Calculated properties

crystal & system & functional & remark & hole Drude effective mass [m_e] & ħω_p [eV] \\
\hline
bulk AlP (F-43m) in which 3.12% of the aluminum sites are occupied by magnesium (impurity density 7.6×10²⁰ cm⁻³) & periodically repeated neutral dopants, lattice constants fixed at the undoped r2SCAN values, no SOC & LAK on r²SCAN geometries & the same calculation in HSE06 missed its lab check & 0.729 & 1.20 \\
heavily Zn-doped InAlP$_2$ (P-4m2) with 6.25% substitution on the In sublattice (6.8×10²⁰ cm⁻³) & long-range-ordered alloy, regularly spaced neutral dopants, constrained to the pristine r2SCAN cell, no SO coupling & DFT (r2SCAN) & the same calculation in HSE06 missed its lab check & 0.670 & 1.18 \\